We ran r2SCAN on HSE06 geometries on Ti incorporated on the Hf sublattice paired with an interstitial F atom (Ti_Hf–F_i) in m-hafnium oxide (charge -2, spin 1/2, about C1 symmetry, nucleus: Ti with 7 O at 1.97 to 2.39 Å, part of the defect and with the most spin) (remark: transition-metal guests' couplings missed their lab check; much of the isotropic part may be the PAW potential's error; the orbital term is left out, and may be large; in a test radical the isotropic part was over 25% off the all-electron value) and found that its isotropic hyperfine parameter a for ⁴⁷Ti is 21.6 MHz.

When the reaction O-La(iPrCp)2* + O3 → O-La(iPrCp)(iPrCpO3)* (oxidant's insertion; following O-H* + La(iPrCp)3 → O-La(iPrCp)2* + iPrCpH; the grafted La is bonded to two O and two OH of the surface) on α-cristobalite SiO2(101) with 4.9 single silanols per nm² (1.63 nm² cell) is calculated with HSE06-D3(BJ)//r2SCAN+rVV10 (remark: not checked against measurements; an electron probably moves on adsorption; the reference surface relaxed to a lower form; the surface has already gained unpaired spins), the E_ads before reaction (negative = bound) is -0.64 eV.